formula & system & method & remark & result \\
\hline
single Sb adatom on a defect-free, free-standing h-BN monolayer & at the transition state for passing through & r2SCAN+rVV10 & - & vertical distance from the sheet midplane 0.08 Å; atoms-in-molecules (AIM) charge on Sb 0.69 e; Hirshfeld atomic spin moment, Sb 0.59 μB; total magnetisation 1 μB; shortest Sb–N distance d$_{min}$ 2.02 Å; shortest Sb–B distance d$_{min}$ 2.10 Å \\
one Re atom on free-standing monolayer 1H-MoS2 with a vacancy of one Mo and all its six S neighbours & at the transition state for passing through & r2SCAN+rVV10 & - & vertical distance from the sheet midplane 0.16 Å; atoms-in-molecules (AIM) charge on Re -0.04 e; Hirshfeld atomic spin moment, Re 0.64 μB; total magnetisation 1 μB; shortest Re–S distance d$_{min}$ 2.24 Å; shortest Re–Mo distance d$_{min}$ 2.52 Å \\
one Li atom on suspended single-layer 1H-MoTe$_{2}$ with two vertically aligned Te vacancies, one per face & where it lands & r2SCAN+rVV10 & this method missed its lab check & vertical distance from the sheet midplane 2.48 Å \\
single Mo atom on free-standing graphene with a six-atom vacancy (one ring removed) whose 6 edge atoms are substituted by N & where it lands & r2SCAN+rVV10 & this method missed its lab check & vertical distance from the sheet midplane 0.00 Å \\